DFT results

LAK + Landauer transport run on the bcc W(110) / 7 O atoms per nm² / bcc W(110) junction, listed from the bottom up, close-packed rows parallel (remark: the same calculation in r2SCAN missed its lab check on sharp joins of pure metals; an idealized interface) finished: RA = 0.924 fΩ m², mean reflection coefficient for electrons = 39.2 %, Landauer conductance divided by cross-sectional area = 0.4238 ×10¹⁵ S/m²
PBEsol + Landauer transport run on Σ29 (423)[11-2] symmetric tilt grain boundary in bcc Mo (remark: the same calculation in r2SCAN missed its lab check) finished: RA = 0.800 fΩ m², mean reflection coefficient for electrons = 49.8 %, Landauer conductance divided by cross-sectional area = 0.6226 ×10¹⁵ S/m²
r²SCAN + Landauer transport run on hcp Ru(0001) / 4 atomic planes of CsCl-type RuAl(110) / hcp Ru(0001) junction, listed from the bottom up, matched at 15:8:15 surface cells, strained by up to 2.6%, close-packed rows parallel (remark: this method missed its lab check on sharp joins of pure metals; an idealized interface) finished: RA = 2.17 fΩ m², mean reflection coefficient for electrons = 78.4 %, Landauer conductance divided by cross-sectional area = 0.3607 ×10¹⁵ S/m²
LAK + Landauer transport run on Sc substituting for Al at the asymmetric 35.4° grain boundary (1 -4 1)/(-11 -4 5) (Σ27) in L12 Al3Sc, lowest arrangement found, 3.76 antisite atoms per nm² (remark: the same calculation in r2SCAN missed its lab check on pure metals' clean boundaries) finished: RA = 2.08 fΩ m², mean electron reflectivity seen from the (1 -4 1) grain = 54.8 %, mean electron reflectivity seen from the (-11 -4 5) grain = 53.7 %, Landauer conductance divided by cross-sectional area = 0.2607 ×10¹⁵ S/m²
PBEsol + Landauer transport run on the N-terminated rock-salt TiN(111) / fcc Al(111) junction, listed from the bottom up, strained by up to 3%, close-packed rows parallel (remark: the same calculation in r2SCAN missed its lab check on sharp joins of pure metals; an idealized interface) finished: RA = 1.73 fΩ m², mean electron reflectivity (incidence from the lower TiN) = 69.1 %, electron reflection coefficient R (mean), top Al side incidence = 70.7 %, Landauer conductance divided by cross-sectional area = 0.4034 ×10¹⁵ S/m²
r²SCAN + Landauer transport run on the fcc Cu(111) / 12 S atoms per nm² / fcc Cu(111) junction, listed from the bottom up, close-packed rows parallel, the two leads aligned (remark: this method missed its lab check on sharp joins of pure metals; an idealized interface) finished: RA = 4.55 fΩ m², mean reflection coefficient for electrons = 83.6 %, Landauer conductance divided by cross-sectional area = 0.1835 ×10¹⁵ S/m²
r²SCAN + Landauer transport run on the bcc W(110) / about 10 Å of melt-quenched W2C / bcc W(110) junction, mean of 3 small samples, listed from the bottom up, close-packed rows parallel (remark: this method missed its lab check on sharp joins of pure metals; a learned potential made the glass; the film has reacted with the leads) finished: RA = 3.27 fΩ m²
PBEsol + Landauer transport run on (10-12) symmetric tilt grain boundary about the [1-210] axis in hcp Ti (remark: the same calculation in r2SCAN missed its lab check) finished: RA = 0.891 fΩ m², mean reflection coefficient for electrons = 37.4 %, Landauer conductance divided by cross-sectional area = 0.4197 ×10¹⁵ S/m²
r²SCAN + Landauer transport run on Σ43 (335)[1-10] symmetric tilt grain boundary in fcc Ag (remark: this method missed its lab check; a lower structure may exist; may depend on the cell's size) finished: RA = 0.124 fΩ m², mean reflection coefficient for electrons = 9.66 %, Landauer conductance divided by cross-sectional area = 0.7818 ×10¹⁵ S/m²
LAK + Landauer transport run on C11b MoSi2(110) / 4 atomic planes of bcc Ta(110) / C11b MoSi2(110) junction, listed from the bottom up, matched at 3:7:3 surface cells, strained by up to 2.1%, each crystal's close-packed rows turned from the last one's by 6° then 6° (remark: the same calculation in r2SCAN missed its lab check on sharp joins of pure metals; an idealized interface; sensitive to the cell, as the crystal has few channels) finished: RA = 11.4 fΩ m², mean reflection coefficient for electrons = 54.5 %, Landauer conductance divided by cross-sectional area = 0.04759 ×10¹⁵ S/m²
r²SCAN + Landauer transport run on the bcc Ta(110) / fcc Cu(111) junction, listed from the bottom up, matched at 10:14 surface cells, strained by up to 1.6%, each crystal's close-packed rows turned from the last one's by 9° (remark: this method missed its lab check; an idealized interface) finished: RA = 0.887 fΩ m², average probability that an electron coming from the lower Ta is reflected = 64.1 %, electron reflection coefficient R (mean), top Cu side incidence = 45.0 %, Landauer conductance divided by cross-sectional area = 0.6148 ×10¹⁵ S/m²
LAK + Landauer transport run on hcp Ru(0001) / Ta-terminated CuAl2-type Ta2Si(110) junction, listed from the bottom up, matched at 13:4 surface cells, strained by up to 1.8%, each crystal's close-packed rows turned from the last one's by 15° (remark: the same calculation in r2SCAN missed its lab check on sharp joins of pure metals; an idealized interface; may not be converged; a lower structure may exist) finished: RA = 3.31 fΩ m², average probability that an electron coming from the lower Ru is reflected = 87.5 %, mean electron reflection probability, upper Ta2Si side = 51.0 %, Landauer conductance divided by cross-sectional area = 0.2089 ×10¹⁵ S/m²
PBEsol + Landauer transport run on C40 VSi2(0001) / 4 atomic planes of hcp Ru(0001) / C40 VSi2(0001) junction, listed from the bottom up, matched at 1:3:1 surface cells, strained by up to 2.2%, close-packed rows parallel (remark: the same calculation in r2SCAN missed its lab check on sharp joins of pure metals; an idealized interface) finished: RA = 4.33 fΩ m², mean reflection coefficient for electrons = 64.2 %, Landauer conductance divided by cross-sectional area = 0.1481 ×10¹⁵ S/m²
PBEsol + spin-orbit coupling + Landauer transport run on body-centred cubic W(110) / melt-quenched Ti3SiN4 / body-centred cubic W(110) structure with a Ti3SiN4 thickness near 10 Å, the lowest in energy of 3 small samples, listed from the bottom up, close-packed rows parallel (remark: the same calculation in r2SCAN missed its lab check on sharp joins of pure metals; a learned potential made the glass) finished: RA = 7.33 fΩ m², mean reflection coefficient for electrons = 84.5 %, Landauer conductance divided by cross-sectional area = 0.1152 ×10¹⁵ S/m²
r²SCAN + Landauer transport run on the asymmetric 105° grain boundary (3 -1 -4)/(-1 -5 4) in C54 TiSi2, with a the shortest axis and c the longest (remark: this method missed its lab check on pure metals' clean boundaries) finished: RA = 2.43 fΩ m², mean electron reflectivity seen from the (3 -1 -4) grain = 60.6 %, mean electron reflectivity seen from the (-1 -5 4) grain = 60.0 %, Landauer conductance divided by cross-sectional area = 0.2485 ×10¹⁵ S/m²
PBEsol + Landauer transport run on interface between two Si-terminated fluorite CoSi2(111) slabs with 8.2 interfacial F atoms per nm², listed from the bottom up, close-packed rows parallel, the two leads aligned (remark: the same calculation in r2SCAN missed its lab check on sharp joins of pure metals; an idealized interface; a lower structure may exist) finished: RA = 5.47 fΩ m², mean reflection coefficient for electrons = 82.1 %, Landauer conductance divided by cross-sectional area = 0.1500 ×10¹⁵ S/m²
LAK + Landauer transport run on hcp Ru(0001) / 7 atomic planes of N-terminated WC-type TaN(0001) / hcp Ru(0001) junction, listed from the bottom up, matched at 16:13:16 surface cells, strained by up to 1.4%, each crystal's close-packed rows turned from the last one's by 14° then 14° (remark: the same calculation in r2SCAN missed its lab check on sharp joins of pure metals; an idealized interface) finished: RA = 10.6 fΩ m², mean reflection coefficient for electrons = 94.7 %, Landauer conductance divided by cross-sectional area = 0.08939 ×10¹⁵ S/m²
r²SCAN + Landauer transport run on Σ59 (553)[1-10] symmetric tilt grain boundary in CsCl-type RhAl (remark: this method missed its lab check on pure metals' clean boundaries) finished: RA = 3.91 fΩ m², mean reflection coefficient for electrons = 62.2 %, Landauer conductance divided by cross-sectional area = 0.1589 ×10¹⁵ S/m²
PBEsol + Landauer transport run on Σ59 (7-13)[11-2] symmetric tilt grain boundary in rock-salt ZrN (remark: the same calculation in r2SCAN missed its lab check on pure metals' clean boundaries) finished: RA = 1.48 fΩ m², mean reflection coefficient for electrons = 62.1 %, Landauer conductance divided by cross-sectional area = 0.4181 ×10¹⁵ S/m²
LAK + Landauer transport run on interface between bcc molybdenum (110) and fcc aluminum (111), listed from the bottom up, strained by up to 1.7%, each crystal's close-packed rows turned from the last one's by 12° (remark: the same calculation in r2SCAN missed its lab check; an idealized interface) finished: RA = 1.37 fΩ m², average probability that an electron coming from the lower Mo is reflected = 58.8 %, electron reflection coefficient R (mean), top Al side incidence = 66.5 %, Landauer conductance divided by cross-sectional area = 0.4584 ×10¹⁵ S/m²
r²SCAN + Landauer transport run on [1-10] symmetric tilt grain boundary Σ17(223) of fcc aluminum (remark: this method missed its lab check) finished: RA = 0.355 fΩ m², mean reflection coefficient for electrons = 33.2 %, Landauer conductance divided by cross-sectional area = 0.9354 ×10¹⁵ S/m²
r²SCAN + Landauer transport run on asymmetric 43.1° grain boundary (3 -15 5)/(13 -9 3) (Σ37) in fluorite NiSi2 (remark: this method missed its lab check on pure metals' clean boundaries; a form of nearly equal energy has another resistance) finished: RA = 3.76 fΩ m², mean electron reflectivity seen from the (3 -15 5) grain = 66.6 %, mean electron reflectivity seen from the (13 -9 3) grain = 67.6 %, Landauer conductance divided by cross-sectional area = 0.1786 ×10¹⁵ S/m²
PBEsol + Landauer transport run on [1-10] Σ3 asymmetric tilt GB of face-centered cubic Rh, boundary plane (11 11 -1)/(115) (remark: the same calculation in r2SCAN missed its lab check; may include another fault beside the boundary) finished: RA = 0.256 fΩ m², mean electron reflectivity seen from the (11 11 -1) grain = 36.6 %, mean electron reflectivity seen from the (115) grain = 38.1 %, Landauer conductance divided by cross-sectional area = 1.458 ×10¹⁵ S/m²
PBEsol + Landauer transport run on Mo(110)/VSi2(0001) (bcc/C40) heterostructure, listed from the bottom up, matched at 10:4 surface cells, strained by up to 0.8%, each crystal's close-packed rows turned from the last one's by 4° (remark: the same calculation in r2SCAN missed its lab check on sharp joins of pure metals; an idealized interface) finished: RA = 2.33 fΩ m², average probability that an electron coming from the lower Mo is reflected = 78.5 %, mean electron reflection probability, upper VSi2 side = 41.9 %, Landauer conductance divided by cross-sectional area = 0.2582 ×10¹⁵ S/m²
LAK + Landauer transport run on asymmetric 92° grain boundary (1 1 1)/(-1 5 -4) in C49 ZrSi2 (remark: the same calculation in r2SCAN missed its lab check on pure metals' clean boundaries; a lower structure may exist) finished: RA = 4.52 fΩ m², mean electron reflectivity seen from the (1 1 1) grain = 59.7 %, mean electron reflectivity seen from the (-1 5 -4) grain = 62.6 %, Landauer conductance divided by cross-sectional area = 0.1353 ×10¹⁵ S/m²
r²SCAN + Landauer transport run on bcc tantalum (22-1)/(001) grain boundary (Σ3, asymmetric tilt about [1-10]) (remark: this method missed its lab check; may not be converged) finished: RA = 0.549 fΩ m², mean electron reflectivity seen from the (22-1) grain = 47.8 %, mean electron reflectivity seen from the (001) grain = 49.9 %, Landauer conductance divided by cross-sectional area = 0.8897 ×10¹⁵ S/m²
PBEsol + Landauer transport run on the (3 3 10)[1-10] symmetric tilt grain boundary in C11b WSi2 (remark: the same calculation in r2SCAN missed its lab check on pure metals' clean boundaries; sensitive to the cell, as the crystal has few channels) finished: RA = 9.29 fΩ m², mean reflection coefficient for electrons = 60.6 %, Landauer conductance divided by cross-sectional area = 0.06524 ×10¹⁵ S/m²
LAK + Landauer transport run on interface formed by the (0001) surface of hcp ruthenium and the (111) surface of fcc iridium, listed from the bottom up, strained by up to 0.3%, each crystal's close-packed rows turned from the last one's by 22° (remark: the same calculation in r2SCAN missed its lab check; an idealized interface) finished: RA = 0.690 fΩ m², average probability that an electron coming from the lower Ru is reflected = 52.7 %, electron reflection coefficient R (mean), top Ir side incidence = 57.5 %, Landauer conductance divided by cross-sectional area = 0.7981 ×10¹⁵ S/m²
PBEsol + Landauer transport run on RuAl(110) (CsCl-type) / TiN(111) (rock-salt, 7 atomic layers, Ti-terminated) / RuAl(110) (CsCl-type) stack, listed from the bottom up, matched at 6:10:6 surface cells, strained by up to 1.6%, each crystal's close-packed rows turned from the last one's by 19° then 19° (remark: the same calculation in r2SCAN missed its lab check on sharp joins of pure metals; an idealized interface) finished: RA = 3.26 fΩ m², mean reflection coefficient for electrons = 81.7 %, Landauer conductance divided by cross-sectional area = 0.2503 ×10¹⁵ S/m²
LAK + Landauer transport run on Σ3 (441)/(225)[1-10] asymmetric tilt grain boundary in CsCl-type IrAl (remark: the same calculation in r2SCAN missed its lab check on pure metals' clean boundaries; may not be converged) finished: RA = 10.2 fΩ m², mean electron reflectivity seen from the (441) grain = 74.1 %, mean electron reflectivity seen from the (225) grain = 74.3 %, Landauer conductance divided by cross-sectional area = 0.07284 ×10¹⁵ S/m²
LAK + Landauer transport run on bcc Mo/CsCl-type RuSi interface with contact planes Mo(110)//RuSi(110), listed from the bottom up, matched at 11:6 surface cells, strained by up to 1.8%, each crystal's close-packed rows turned from the last one's by 9° (remark: the same calculation in r2SCAN missed its lab check on sharp joins of pure metals; an idealized interface) finished: RA = 4.10 fΩ m², average probability that an electron coming from the lower Mo is reflected = 85.3 %, mean electron reflection probability, upper RuSi side = 54.8 %, Landauer conductance divided by cross-sectional area = 0.1707 ×10¹⁵ S/m²
LAK + Landauer transport run on face-centred cubic Cu(111) contact with a 2-atomic-layer hexagonal close-packed Ru(0001) interlayer, listed from the bottom up, coherent, strained by up to 6.5%, close-packed rows parallel, the two leads aligned (remark: the same calculation in r2SCAN missed its lab check on sharp joins of pure metals; an idealized interface; a layer is distorted or partly rebuilt) finished: RA = 0.856 fΩ m², mean reflection coefficient for electrons = 48.8 %, Landauer conductance divided by cross-sectional area = 0.5709 ×10¹⁵ S/m²